With LAK on r2SCAN+rVV10 geometries, we obtain for 2H-MoSe2 (P63/mmc) with Ta on 4.17% of the Mo sites (6.7×10²⁰ cm⁻³) (bulk layered crystal, periodic array of neutral dopants, at the undoped r2SCAN+rVV10 lattice, no spin-orbit coupling) (remark: not checked against measurements) a shift of the valence band edge on doping (aligned at the host's cores) of 0.069 eV, a spectral weight kept by the valence band edge of 96 %, a share of the valence band edge on Ta of 2.6 %, a shift of the conduction band edge on doping (aligned at the host's cores) of 0.036 eV, a spectral weight kept by the conduction band edge of 97 % and a share of the conduction band edge on Ta of 0.3 %.

With binary-encounter-Bethe (BEB) theory on Hartree-Fock orbitals with an ωB97M-V threshold, we obtain for gaseous RhCp(py) (name: (cyclopentadienyl)(pyridine)rhodium) (remark: not checked against measurements; Hartree-Fock's electronic state may differ from DFT's) a total electron-impact ionization cross section at 50 eV of 26.1 Å², a total electron-impact ionization cross section at 70 eV of 27.8 Å², a total electron-impact ionization cross section at 100 eV of 27.3 Å², a total electron-impact ionization cross section at 200 eV of 22.1 Å², a total electron-impact ionization cross section at 500 eV of 13.1 Å² and a total electron-impact ionization cross section at 1000 eV of 8.00 Å².

Calculations on the point defect Cr_C in 4H-SiC (space group P6₃mc) (4H lattice with 1·10²⁰ cm⁻³ off-site Cr_C(k) centers, similar to vacancy-interstitial complexes, +1 charge state, 3 unpaired electrons each, ignoring phonon scattering by electrons and holes, average over x, y and z) with HSE06 (partly with r2SCAN force constants) + T-matrix and Boltzmann transport (remark: the same calculation in r2SCAN missed its lab check on dopants that give free carriers; the defect's scattering is probably a little low; leaves out scattering by the defect's spin or reorientation; from a small supercell, whose images affect the defect strongly) yield a reduction of the lattice thermal conductivity at 300 K of 66 % and an added thermal resistivity at 300 K of 4.2 m K/kW.

With binary-encounter-Bethe (BEB) theory on Hartree-Fock orbitals with an ωB97M-V threshold, we obtain for gaseous Rh(PH3) (name: (phosphine)rhodium) (remark: not checked against measurements; Hartree-Fock's electronic state may differ from DFT's) a total electron-impact ionization cross section at 50 eV of 11.3 Å², a total electron-impact ionization cross section at 70 eV of 11.6 Å², a total electron-impact ionization cross section at 100 eV of 11.2 Å², a total electron-impact ionization cross section at 200 eV of 8.79 Å², a total electron-impact ionization cross section at 500 eV of 5.16 Å² and a total electron-impact ionization cross section at 1000 eV of 3.13 Å².